First-principles data

tetradymite-type Hf<sub>2</sub>PTe<sub>2</sub> by r2SCAN+rVV10 → average volume per atom 24.7 Å3/atom
CdZnSe2 in Cm by r2SCAN+rVV10 → average volume per atom 25.2 Å3/atom